First-principles data

1. c-Si, Te_Si-Te_Si complex, charge +1, spin 1/2, about C3v symmetry, nucleus: Te with 3 Si at 2.56 to 2.57 Å, part of the defect, 2.56 Å from the atom with the most spin: HSE06 (remark: probably depends on the cell's size; the isotropic part lacks core polarization; in a test radical the isotropic part was over 25% off the all-electron value) isotropic ¹²⁵Te hyperfine coupling a -1933 MHz, anisotropic ¹²⁵Te hyperfine constant b (A∥ = a + 2b) -47.4 MHz